According to MACE-MPA-0+D3(BJ) (machine-learned potential), InCl$_{3}$ (indium chloride) [No. 148] (3 GPa) has a mean atomic volume of 23.5 Å³ per atom.
At the MACE-MPA-0+D3(BJ) (machine-learned potential) level, CdHgZn2Te2Se2 [P2] shows a mean atomic volume of 28.7 Å³ per atom.
According to r2SCAN meta-GGA, the Pd-Au-Ga compound PdAu$_{2}$Ga [No. 69] has a mean atomic volume of 16.3 Å³ per atom.
According to DFT-LDA, Rb3LaCl6 [R-3] has a mean atomic volume of 34.5 Å³ per atom.